ScCu$_2$PS$_2$ (I4/mmm)
functional: MACE-MPA-0 (machine-learned potential)
shear modulus (VRH average): 18.48 GPa
polycrystalline Young's modulus (Hill): 51.15 GPa
stiffness matrix element C11: 112.0 GPa
stiffness matrix element C12: 48.69 GPa
stiffness matrix element C13: 47.40 GPa
stiffness matrix element C33: 159.1 GPa

ordered Ga$_{0.5}$Al$_{0.5}$Bi (P3m1), -2.4% [0001] uniaxial strain, lateral dimensions fixed
functional: rSCAN
theoretical band gap: 0.0 eV